First-principles data

Calculations on a Si atom (bonded to 2 O at 1.59 to 1.60 Å and 2 N at 1.65 to 1.83 Å; 2.8 Å from the defect's centre; 3.9 Å into the amorphous Si2N2O from the interface) at an O vacancy (charge +2; 2.8 Å into the amorphous Si2N2O from the interface) in a stack of Si<sub>2</sub>N<sub>2</sub>O on (001) silicon with HSE06 ΔSCF (remark: atoms' shifts narrowly missed their lab check; one small model of the interface; the frozen core made Si's shifts 12% too large in test molecules; includes this model's interface dipole) yield a Si 2p XPS chemical shift from the mean binding energy inside the defect-free silicon of 4.26 eV.
Calculations on a Si atom (bonded to 3 O at 1.63 to 1.65 Å and 1 Si at 2.38 Å; 2.2 Å from the defect's centre; 0.1 Å into the amorphous SiO2 from the interface) at a Si vacancy (charge 0; 2.0 Å into the Si0.75Ge0.25 from the interface) in a stack of SiO<sub>2</sub>/Si<sub>0.75</sub>Ge<sub>0.25</sub>(001) strained to Si with PBEsol ΔSCF on HSE06 geometries (remark: atoms' shifts narrowly missed their lab check; one small model of the interface; the alloy is an ordered stand-in; atoms move off their sites; the frozen core made Si's shifts 12% too large in test molecules; includes this model's interface dipole) yield a Si 2p BE shift (reference: mean line position inside defect-free Si<sub>0.75</sub>Ge<sub>0.25</sub>) of 2.66 eV, an initial-state part of ΔE<sub>B</sub>(Si 2p) w.r.t. the mean E<sub>B</sub> of interior sites in Si<sub>0.75</sub>Ge<sub>0.25</sub> with the defect absent of 1.53 eV and a Si 2p final-state shift vs. the average peak position in the interior of the pristine Si<sub>0.75</sub>Ge<sub>0.25</sub> of 1.13 eV.
Calculations on a Si atom (bonded to 1 N at 1.84 Å, 2 Si at 2.38 to 2.49 Å and 1 Ge at 2.53 Å; bonded to the added N; 1.8 Å into the Si0.75Ge0.25 from the Si0.75Ge0.25/SiO2 interface at the channel's upper face) at N on Si's site with added H (charge 0; 3.2 Å into the Si0.75Ge0.25 from the Si0.75Ge0.25/SiO2 interface at the channel's upper face) in a stack of HfO2/SiO2 on Si0.75Ge0.25(001) strained to Si with PBEsol ΔSCF on HSE06 geometries (remark: atoms' shifts narrowly missed their lab check; one small model of the interface; the alloy is an ordered stand-in; the frozen core made Si's shifts 12% too large in test molecules) yield a Si 2p binding energy shift with respect to the same atom without the defect of 0.92 eV, an initial-state part of the defect-induced Si 2p BE shift (same atom, with vs. without the defect) of 0.86 eV and a Si 2p chemical shift due to final-state effects, relative to the same atom in the defect-free system of 0.06 eV.
With PBEsol ΔSCF on r2SCAN geometries, we obtain for the Si–Li complex (Si<sub>Hf</sub>–Li<sub>i</sub>) in baddeleyite-type hafnium oxide (charge +1, atom: Si with 5 O at 1.67 to 1.84 Å and 1 Li at 2.43 Å, part of the defect) (remark: such values missed their lab check; the frozen core may make Si's shifts 10 to 20% too large) a Si 2p core-level shift with respect to Si_Hf in the 0 charge state of 0.29 eV.
With HSE06 ΔSCF, we obtain for a Si atom (bonded to 4 O at 1.58 to 1.69 Å; 2.7 Å from the defect's centre; 1.0 Å into the amorphous SiO2 from the interface) at an O vacancy with added H (charge +1; 0.4 Å into the orthorhombic Hf0.5Zr0.5O2 from the interface) in a stack of amorphous SiO<sub>2</sub> with an orthorhombic Hf<sub>0.5</sub>Zr<sub>0.5</sub>O<sub>2</sub>(100) overlayer (remark: atoms' shifts narrowly missed their lab check; one small model of the interface; the alloy is an ordered stand-in; includes a wider rearrangement of the stack; the frozen core made Si's shifts 12% too large in test molecules) a ΔBE(Si 2p) vs. the interior mean of defect-free amorphous SiO<sub>2</sub> of 0.49 eV.
With PBEsol ΔSCF on r2SCAN geometries, we obtain for the B–Mg complex (B<sub>C</sub>–Mg<sub>Si</sub>) in 4H-silicon carbide (4H polytype, charge -1, on the C site with 4 Si at 1.89 Å and the Si site with 4 C at 1.89 to 1.90 Å, atom: Si with 3 C at 1.87 to 1.91 Å and 1 B at 1.92 Å, 1.9 Å from the defect) (remark: such values missed their lab check; the frozen core may make Si's shifts 10 to 20% too large) a Si 2p BE shift referenced to the same crystallographic site in the pristine host of -0.80 eV and a Si 2p BE shift referenced to the mean over Si sites in the pristine host of -0.82 eV.
Calculations on a Si atom (bonded to 3 O at 1.60 to 1.66 Å and 1 C at 1.91 Å; 4.6 Å from the defect's centre; 0.8 Å into the amorphous SiO2 from the interface) at interstitial H (charge +1; at the interface) in a stack of (11-20) 4H-SiC with a nitrided SiO<sub>2</sub> dielectric with r2SCAN ΔSCF on HSE06 geometries (remark: atoms' shifts narrowly missed their lab check; one small model of the interface; the frozen core made Si's shifts 12% too large in test molecules; includes this model's interface dipole) yield a Si 2p core-level shift relative to the mean binding energy inside defect-free 4H-SiC of 2.45 eV.
With PBEsol ΔSCF on r2SCAN geometries, we obtain for the Be–Si complex (Be<sub>Al</sub>–Si<sub>Al</sub>) in zincblende aluminum arsenide (F-43m) (charge 0, atom: Si with 4 As at 2.38 to 2.41 Å, part of the defect) (remark: such values missed their lab check; one k-point can split like atoms by about 0.3 eV; the frozen core may make Si's shifts 10 to 20% too large) a Si 2p core-level shift with respect to Si_Al in the +1 charge state of -0.34 eV.
With PBEsol ΔSCF on HSE06 geometries, we obtain for a Si atom (bonded to 3 O at 1.59 to 1.73 Å and 1 N at 1.68 Å; 1.8 Å from the defect's centre; 1.4 Å into the amorphous Si4O5N2 from the interface) at an N vacancy (charge +1; 1.9 Å into the amorphous Si4O5N2 from the interface) in a stack of Si<sub>4</sub>O<sub>5</sub>N<sub>2</sub> on (001) silicon (remark: atoms' shifts narrowly missed their lab check; one small model of the interface; atoms move off their sites; the frozen core made Si's shifts 12% too large in test molecules; includes this model's interface dipole) a Si 2p XPS chemical shift from the mean binding energy inside the defect-free silicon of 3.88 eV, an initial-state component of the Si 2p binding-energy shift, referenced to the average peak position inside the pristine silicon of 2.22 eV and a screening contribution to the Si 2p binding-energy shift with respect to the average inside the silicon without the defect of 1.66 eV.
Calculations on a Si atom (bonded to 4 Si at 2.34 to 2.35 Å; 2.7 Å from the defect's centre; 7.1 Å into the Si from the Si/SiO2 interface at the channel's lower face) at interstitial H (charge -1; 7.4 Å into the Si from the Si/SiO2 interface at the channel's lower face) in a stack of (001) silicon with Hf<sub>0.5</sub>Zr<sub>0.5</sub>O<sub>2</sub> over an interlayer of SiO<sub>2</sub> with PBEsol ΔSCF on HSE06 geometries (remark: atoms' shifts narrowly missed their lab check; one small model of the interface; the frozen core made Si's shifts 12% too large in test molecules) yield a Si 2p XPS chemical shift from the mean binding energy inside the defect-free silicon of -0.35 eV, an initial-state component of the Si 2p binding-energy shift, referenced to the average peak position inside the pristine silicon of -0.31 eV and a screening contribution to the Si 2p binding-energy shift with respect to the average inside the silicon without the defect of -0.04 eV.
With r2SCAN ΔSCF on HSE06 geometries, we obtain for a Si atom (bonded to 1 O at 1.65 Å and 3 N at 1.72 to 1.76 Å; 3.0 Å from the defect's centre; 1.8 Å into the amorphous Si3N4 from the interface) at an N dangling bond (backed by two Si) with Se in place of the N (charge 0; 4.2 Å into the amorphous Si3N4 from the interface) in a stack of Si<sub>3</sub>N<sub>4</sub> capped with SiO<sub>2</sub> (remark: atoms' shifts narrowly missed their lab check; one small model of the interface; the frozen core made Si's shifts 12% too large in test molecules) a Si 2p binding energy shift with respect to the same atom without the defect of 0.02 eV.
With PBEsol ΔSCF on HSE06 geometries, we obtain for a Si atom (bonded to 4 O at 1.60 to 1.80 Å; 3.3 Å from the defect's centre; 1.6 Å into the amorphous SiO2 from the interface) at an O vacancy with added H (charge +3; 0.3 Å into the amorphous InGaZnO4 from the interface) in a stack of model 2 of the amorphous SiO<sub>2</sub>/amorphous InGaZnO<sub>4</sub> heterostructure (remark: atoms' shifts narrowly missed their lab check; one small model of the interface; includes a wider rearrangement of the stack; atoms move off their sites; the passivant doesn't stay bonded at the defect; the frozen core made Si's shifts 12% too large in test molecules) a ΔBE(Si 2p) vs. the interior mean of defect-free amorphous SiO<sub>2</sub> of 0.87 eV, a Si 2p ΔBE (initial-state part, ref. mean BE inside a-SiO<sub>2</sub> without the defect) of 1.17 eV and a final-state contribution to the Si 2p core-level shift relative to the mean line inside defect-free amorphous SiO<sub>2</sub> of -0.30 eV.
With PBEsol ΔSCF on HSE06 geometries, we obtain for a Si atom (bonded to 1 O at 1.64 Å, 1 N at 1.71 Å and 2 Si at 2.29 to 2.34 Å; bonded to the added N; 2.5 Å into the Si from the interface) at a regular Si-Si bond with added NH (charge 0; 1.2 Å into the Si from the interface) in a stack of atomistic model 3 of SiO<sub>2</sub> on the (001) surface of silicon (remark: atoms' shifts narrowly missed their lab check; one small model of the interface; the frozen core made Si's shifts 12% too large in test molecules) a Si 2p XPS chemical shift from the mean binding energy inside the defect-free silicon of 0.88 eV, an initial-state component of the Si 2p binding-energy shift, referenced to the average peak position inside the pristine silicon of 0.27 eV and a screening contribution to the Si 2p binding-energy shift with respect to the average inside the silicon without the defect of 0.61 eV.
With HSE06 ΔSCF, we obtain for a Si atom (bonded to 4 O at 1.59 to 1.71 Å; 3.8 Å from the defect's centre; 0.9 Å into the amorphous SiO2 from the interface) at interstitial O (charge 0; 0.7 Å into the amorphous SiO2 from the interface) in a stack of a-HfO<sub>2</sub>/a-SiO<sub>2</sub> stack (remark: atoms' shifts narrowly missed their lab check; one small model of the interface; includes a wider rearrangement of the stack; atoms move off their sites; the frozen core made Si's shifts 12% too large in test molecules) a Si 2p binding energy shift with respect to the same atom without the defect of -0.09 eV.
With PBEsol ΔSCF on HSE06 geometries, we obtain for a Si atom (bonded to 4 N at 1.68 to 1.88 Å; 2.4 Å from the defect's centre; 4.4 Å into the amorphous Si3N4 from the interface at the N face (000-1) of Al0.25Ga0.75N) at an N vacancy (charge +3; 5.3 Å into the amorphous Si3N4 from the interface at the N face (000-1) of Al0.25Ga0.75N) in a stack of polar-oriented Al<sub>0.25</sub>Ga<sub>0.75</sub>N with Si<sub>3</sub>N<sub>4</sub> overlayers (remark: atoms' shifts narrowly missed their lab check; one small model of the interface; includes a wider rearrangement of the stack; atoms move off their sites; the frozen core made Si's shifts 12% too large in test molecules) a ΔBE(Si 2p) vs. the interior mean of defect-free amorphous Si<sub>3</sub>N<sub>4</sub> of 0.82 eV, a Si 2p ΔBE (initial-state part, ref. mean BE inside a-Si<sub>3</sub>N<sub>4</sub> without the defect) of 0.85 eV and a final-state contribution to the Si 2p core-level shift relative to the mean line inside defect-free amorphous Si<sub>3</sub>N<sub>4</sub> of -0.03 eV.
Calculations on a Si atom (bonded to 4 O at 1.57 to 2.04 Å; 4.3 Å from the defect's centre; 2.5 Å into the amorphous SiO2 from the interface at the Ga face (0001) of GaN) at an O vacancy with added H (charge +3; 1.6 Å into the amorphous SiO2 from the interface at the Ga face (0001) of GaN) in a stack of polar-oriented GaN with SiO<sub>2</sub> overlayers with PBEsol ΔSCF on HSE06 geometries (remark: atoms' shifts narrowly missed their lab check; one small model of the interface; atoms move off their sites; the passivant doesn't stay bonded at the defect; a final state kept from drawing electrons into an empty level; the frozen core made Si's shifts 12% too large in test molecules) yield a Si 2p binding energy shift with respect to the same atom without the defect of 2.34 eV, an initial-state part of the defect-induced Si 2p BE shift (same atom, with vs. without the defect) of 2.39 eV and a Si 2p chemical shift due to final-state effects, relative to the same atom in the defect-free system of -0.05 eV.